| Crystal | Space group | System | Method | Remark | Result |
|---|---|---|---|---|---|
| second transition state in the aqueous oxidation of the Ge-H bond of Ge(GeH3)2F-H (a cluster model of germanium) by H2O2 | - | 3 further explicit waters, etchant at 1 mol/L, multistep oxidation; at this point: H-O forms, Ge-H breaks and O-O breaks | B3LYP-D4/C-PCM | - | Ge–H(leaving group) distance 1.618 angstrom; imag. freq. (abs. value) 736 cm-1 |
| the transition state for diffusion of B into the Cu(111) surface | - | 2.0 B atoms/nm², between its most stable site on the surface and that up to 2.15 Å deep | rev-vdW-DF2 | - | B height above the topmost atoms of the clean surface 0.97 angstrom; d_min(B–Cu) 1.85 angstrom; net Bader charge of B 0.00 e |
| alpha-aluminium oxide | - | selenium on the oxygen site (Se(O)), net spin moment: 1 μB for charge +3, 0 μB for charge +2, metastable defect configuration for charge +3 | r2SCAN | one charge is never the lowest (negative U); such barriers missed their lab check, and real ones can be far lower | ΔE_b for hole capture, q = +2 (classical, from potential energy curves along the configuration coordinate) 0.09 eV; Marcus hole-capture barrier, q = +2 0.10 eV |
| non-crystalline Si2N2O | - | reaction Si-O + HCl → Si-Cl + H-O of one molecule with one Si-O bond, reactant complex, for one Si–O bond (1.63 Å, Si–O–Si angle 122°) chosen for a low-lying TS, with 3 O and 1 N around the attacked Si and 2 Si around the leaving O | r²SCAN+rVV10 | a learned potential made the glass | Bader charge on the attacked Si atom 3.19 e; q_Bader(leaving O) -1.63 e; QTAIM charge of the molecule's Cl atom -0.43 e; QTAIM charge of the transferred H atom 0.41 e |
| amorphous Ga2O3 (a-Ga2O3) | - | O atom (neighbours Ga at 1.92 Å (which has 5 O), Ga at 1.96 Å (3 O), Ga at 2.03 Å (5 O), Ga at 2.10 Å (5 O); 3.53 Å from the defect) at an O vacancy (charge 0; the missing O was bonded to 3 Ga; nearest metals Ga at 1.2 Å, Ga at 1.9 Å, Ga at 2.5 Å, Ga at 3.3 Å and Ga at 3.4 Å), broadening = 1 eV, energy calibrated to expt. ZnO peak | LAK with a full core hole on r²SCAN geometries | not checked against measurements; a learned potential made the glass; includes a lasting rearrangement of the glass | O K-edge absorption cross section at the 1st of 6 peaks 1.10 Mb; O K-edge absorption cross section at the 2nd of 6 peaks 0.76 Mb; O K-edge XAS peak height (absolute cross section, 3rd of 6 peaks) 0.68 Mb; cross section at the 4th of 6 maxima in the O K-edge XANES 0.91 Mb; cross section at the 5th of 6 maxima in the O K-edge XANES 0.41 Mb; cross section at the 6th of 6 maxima in the O K-edge XANES 0.42 Mb |
| CF3C(O)2CHC(CF3)O adsorbate on Ir(211) | - | - | optB88-vdW//rev-vdW-DF2 | the same calculation in rev-vdW-DF2 missed its lab check | formation energy referenced to gas-phase H2O, CH4, HF and H2 8.20 eV |
| gaseous ZnEt2(NCMe) | - | name: (acetonitrile)diethylzinc | ωB97M-V//ωB97X-D3(BJ) | the ion is at best metastable | N 2p contribution to the orbital occupied by the extra electron at the optimized anion geometry 37 %; C 2p contribution to the orbital occupied by the extra electron at the optimized anion geometry 31 %; C 2s contribution to the orbital occupied by the extra electron at the optimized anion geometry 13 %; H 1s contribution to the orbital occupied by the extra electron at the optimized anion geometry 6 %; added-electron orbital character not attributable to occupied free-atom shells (geometry-optimized anion) 13 %; root-mean-square radius of the excess electron's orbital at the optimized anion geometry 1.9 angstrom |
| plasma-free, thermal ALD of MnP-type RhSi on its own Si-terminated (011) face (indexed with b < a < c), dosing RhF6 before SiH2I2 | - | doses: 10 Pa for 2 s then 100 Pa for 10 s, with 5 s purges | a mean-field microkinetic model on rev-vdW-DF2 (worse than guessing on published processes) | this model missed its lab check; some by-products' volatility is assumed; saturation is unsure, as dense layers rebuild the surface; no growth of RhSi; that may be false, as this functional puts deposition too far uphill | net growth per cycle (GPC) of Rh at 200 °C 0.00 atoms/nm²; net growth per cycle (GPC) of Si at 200 °C 0.00 atoms/nm² |
| structurally distorted (100)-oriented cubic TaN with a bare surface | - | Si atom (in C3H9Si; bonded to 3 C, and to Ta of the surface) of reacted SiMe3(NHSiMe3) (split into C3H10NSi (on Ta) and C3H9Si (on Ta)), adsorption density 0.65 nm⁻² | PBEsol ΔSCF on r²SCAN+rVV10 geometries | its lab check passed, but had no case like this; the thin slab distorts; the surface is metastable, as it has a lower form; the slab is probably too thin, so it may be 0.4 eV off; other products may be lower | Si 2p3/2 core-electron binding energy (CEBE) from E_F on a scale anchored to one measured line 99.67 eV |
| bare monoclinic HfO2(-111) substrate | - | ordered monolayer of the thiol C12H26S (R-SH → RS* + H*, R = dodecyl, H* on a surface anion), 4.58 × 10¹⁴ molecules/cm², 2 per cell | BEEF-vdW on rev-vdW-DF2 geometries | this kind of calculation missed its lab check; such changes were mostly too negative; protons moved, so the layer isn't quite the equation's product | work function change upon coating (vacuum level shift, no band bending) -0.65 eV |
| thermal ALD of CoAl on Al/Co-terminated CoAl(110) from Co(iPr-dad)2, then AlH(CH3)2 | - | doses: 10 Pa for 2 s then 100 Pa for 10 s, with 5 s purges, iPr-dad: 1,4-diisopropyl-1,4-diazabutadiene | a mean-field microkinetic model on optB88-vdW//rev-vdW-DF2 (worse than guessing on published processes) | this model missed its lab check; the model has no sink for the precursor's carbon, so any that stays limits growth; the cycles deposit an excess of the co-reactant's metal, with solid C favoured; the co-reactant alone keeps depositing its own metal | net growth per cycle (GPC) of Al at 300 °C 110 atoms/nm²; net growth per cycle (GPC) of Co at 300 °C 0.00 atoms/nm² |
| the aqueous conversion of [MoO2(C2O4)(H2O)2] (octahedral, singlet, ligand bound by 2 carboxyl O) to [MoO2(C2HO4)(OH)(H2O)2] (octahedral, singlet, ligand bound by 1 carboxyl O, protonated at carboxyl O) | - | balanced by liquid water; ligand, in any protonation state: oxalate | ωB97M-V/SMD//B3LYP-D4 with 12 explicit outer waters and a learned potential's vibrations | not checked against measurements; unsure by about 10 kJ/mol | ΔG° at 25 °C 6.0 kJ mol⁻¹ |
| non-crystalline AlN | - | reaction Al-N + H2O → Al-OH + H-N of one molecule with one Al-N bond, at one 1.86 Å bond picked for a low product, with the attacked Al bonded to 4 N, and the leaving N to 4 Al at angles of 94°, 101° and 139° to the bond | PBE0-D3(BJ) on r²SCAN+rVV10 geometries | a learned potential made the glass; the molecule falls apart with no barrier; the attacked bond doesn't fully break | calculated zone-center band gap of the reacted supercell 4.66 eV |
| a-InGaZnO4 obtained at a quenching rate of 3 K ps⁻¹ | - | O atom (bonded to 2 Ga and 1 Zn; 3.08 Å from the defect) at an O vacancy (charge +2; the missing O was bonded to 1 In, 2 Ga and 1 Zn; nearest metals In at 2.2 Å, Zn at 2.4 Å, Ga at 2.5 Å, Ga at 2.8 Å and In at 3.1 Å) | r2SCAN | such values missed their lab check; a learned potential made the glass; the sign means little, as η is near 1 | ¹⁷O quadrupolar coupling constant C_Q -5.86 MHz; quadrupole asymmetry parameter η 0.97 |
| a free-standing (010) film of 6 cation layers cut from polar orthorhombic (Pca21) Hf0.5Zr0.5O2 | - | polar axis c, Hf and Zr in alternate planes, with 1 × (3 O replaced by 2 N) on each face per 27 Å² cell | HSE06 on r²SCAN+rVV10 geometries | this method missed its lab check; the k-mesh can miss a band edge | ionization energy from the bulk VBM at the surface with the higher vacuum level 8.14 eV; ionisation energy from the bulk band edge (face with the lower vacuum level) 6.64 eV |
| the aqueous cleavage of the Si-O bond of Si(OH)3-OSiF3 (a cluster model of SiO2) by OH⁻ | - | 3 further explicit waters, etchant at 1 mol/L, associative path | B3LYP-D4/C-PCM | this method missed its lab check | free-energy increase ΔG at 25 °C between the two states identified by ωB97M-V as setting the barrier 67.3 kJ mol⁻¹ |
| zinc(II) oxide (ZnO) | - | magnesium on the zinc site (Mg(Zn)), electrically neutral, 1x10^20 defects/cc | PBEsol (partly with r²SCAN force constants) + T-matrix and Boltzmann transport | the same calculation in r2SCAN missed its lab check; the longest shear waves are probably too slow | average inverse relaxation time for phonon-defect scattering at 0.5 THz (force-constant change ΔK only) 0.0011 ns⁻¹; average inverse relaxation time for phonon-defect scattering at 1 THz (force-constant change ΔK only) 0.013 ns⁻¹ |
| one Cu atom coadsorbed with 0.25 monolayer of O on Ru(0001) | - | - | r²SCAN+rVV10 | the slab's magnetism may be an artefact; the added element's arrangement is assumed | d_min(adatom–Ru) at the lowest-energy adsorption site 2.50 angstrom; vertical distance above the outermost atom of the clean surface, at the minimum-energy site 0.88 angstrom; q_Bader at the most stable adsorption site 0.19 e; absolute Hirshfeld spin moment of the adatom at its most stable site 0.00 μ_B |
| reaction CH2C(CH2)NCHC* → CH2C(CH2)N* + CHC* on Ni-terminated δ-Ni2Si(100) (axes b < a < c) | - | - | harmonic transition-state theory on RPBE//rev-vdW-DF2 | the surface itself rearranges | decadic logarithm of the forward rate coefficient in s⁻¹ at 200 °C 1.6; decadic logarithm of the forward rate coefficient in s⁻¹ at 300 °C 3.7; decadic logarithm of the forward rate coefficient in s⁻¹ at 400 °C 5.2 |
| amorphous Co80Si20 | - | melt-quenched, begun with parallel moments, atoms at rest, two spin channels in parallel | LDA + Kubo-Greenwood on PBEsol geometries | the same calculation in PBEsol missed its lab check on glasses; spin mixing could raise it; a learned potential made the glass | zero-temperature resistivity 97.3 μΩ-cm |
| elemental silver (Ag) | Fm-3m, no. 225 | suspended 0.77 nm diameter [111]-oriented nanowire, 19 atoms per unit cell, T = 300 K, transport along the wire axis | PBEsol on rescaled r²SCAN geometries | not checked against measurements | ballistic conductance 5.88 G₀; Sharvin conductance per unit cross section G_Sh/A 1.01 ×10¹⁵ S/m²; conductance per unit cross section relative to bulk in the ballistic limit 1.15; (σ/τ)/(σ/τ)_bulk at equal constant τ 0.833 |
| otherwise H-covered Si(110) | - | reaction Cl* + H* → HCl(g) (recombinative desorption) at two bonded surface atoms (Si-Cl and Ge-H), 1.25 nm² cell | HSE06-D3(BJ)//r²SCAN+rVV10 | r2SCAN+rVV10 missed its lab check on barriers | activation barrier 2.42 eV; E_b,rev referenced to the adsorbed products 0.08 eV; overall activation energy, largest rise from any state to a later one, with desorption included 2.66 eV |
| cleavage of the Si–Ge bond by aqueous F⁻ in the SiH(GeH3)(OH)-GeH3 cluster model of SiGe | - | 3 additional explicit water molecules, 1 M etchant, associative mechanism | B3LYP-D4/C-PCM | this method missed its lab check; ωB97M-V's barriers for Ge and SiGe are far above those from measured etch rates | free-energy increase ΔG at 25 °C between the two states identified by ωB97M-V as setting the barrier 47.7 kJ mol⁻¹ |
| amorphous In-Ga-Zn-O (In:Ga:Zn = 10:1:1) | - | O atom (neighbours Ga at 1.90 Å (which has 5 O), Zn at 2.07 Å (5 O), In at 2.20 Å (6 O), In at 2.27 Å (7 O)), sample 3, generated by quenching, no defect introduced, smeared by 1 eV, energy axis anchored to the peak position measured for ZnO | r²SCAN with a full core hole | such values missed their lab check; a learned potential made the glass | O K-edge onset energy (σ = 0.25 Mb) 531.85 eV; centre of gravity of the oxygen K-edge X-ray absorption spectrum over 528–548 eV 538.76 eV; O K-edge XAS peak position (1st of 3 peaks) 533.4 eV; hν at the 2nd of 3 O K-edge absorption maxima 535.4 eV; O K-edge absorption peak energy (3rd of 3 peaks) 540.8 eV |
| pristine TiN(100) | - | reaction [C5H9O2]* + Ru(EtCp)2 → EtCp* + [C5H9O2]Ru(EtCp)* (Ru(EtCp)2 = bis(ethylcyclopentadienyl)ruthenium) at a full inhibitor layer of pivalic acid (bound by tBuCOOH → C5H9O2* + ½ H2; 3.9 per nm²), surface cell area 1.78 nm² | r²SCAN+rVV10 | not checked against measurements; from a constrained structure, not a true saddle; the reference layer relaxed to a lower form | ΔE‡ relative to the separated reactants 9.70 eV |
| interstitial N in a stack of orthorhombic Hf0.5Zr0.5O2 between W(001) electrodes with 6.0 more O per nm² | - | at an areal concentration of 7.5 × 10¹³ cm⁻² in the electrode's outer atomic plane at interface 1 | r2SCAN | one site in one model; not checked against measurements | E_form (E_F = electrode Fermi level, μ referenced to molecular N2) -1.73 eV |
| bimolecular gas-phase exchange NbBr5 + AlCl3 → NbBr4Cl + AlBrCl2 | - | - | CCSD(T)//ωB97X-D3(BJ) | not checked against measurements | enthalpy change from reactants to products at 298 K 3.3 kJ mol⁻¹ |
| conversion of HF and GeH2(OH)(SiH3) to H2O and GeH2F(SiH3) in an aqueous medium | - | solutes in molecular (undissociated) form, 1 M in pure water, implicit solvation only | r²SCAN-D4/SMD//B3LYP-D4 | checked against only a few measurements; the continuum hydrates HF too weakly | G(products) − G(reactants) at 25 °C -32.0 kJ mol⁻¹ |
| silicon (Si) | - | germanium-tin pair (Ge(Si)–Sn(Si)), charge 0, atom: Ge with 3 Si at 2.38 Å and 1 Sn at 2.57 Å, part of the defect | HSE06 ΔSCF on r²SCAN geometries | such values missed their lab check; one k-point can split like atoms by about 0.3 eV | Ge 2p binding energy minus that of germanium substituting for silicon in charge state 0 -0.11 eV |
| extra hydrogen atom in an interstitial position near the boundary between HfO2/SiO2 and the (001) face of Si0.75Ge0.25 strained to match silicon | - | 1.6 Å into the amorphous SiO2 from interface 1, the upper (001) face of Si0.75Ge0.25 against SiO2, bonded to 1 O at charge +1, bonded to 1 Si at charge -1, Fermi level at the VBM of Si0.75Ge0.25, against H2 molecules | HSE06 | one site in one model; a lower state of another sort isn't counted; not checked against measurements | E_form(q = 0) 2.42 eV |
| deprotonation of [Cu(OH)2(H2O)3] in water to give [Cu(OH)3(H2O)]⁻, H2O and H⁺ | - | - | r²SCAN-D4/SMD//B3LYP-D4 with no outer waters and a literature proton hydration energy | the same calculation in ωB97M-V/SMD missed its lab check; the method's mean absolute error on like measurements is 4.0 log units | acidity constant pK_a at 25 °C 10.1 |
| gaseous Fe(NO)2⁺ | - | doublet, cation of: dinitrosyliron | ωB97X-D3(BJ) | - | E_ZPE 0.371 eV; ω_min (harmonic) 63 cm-1; highest harmonic frequency ω_max 2002 cm-1 |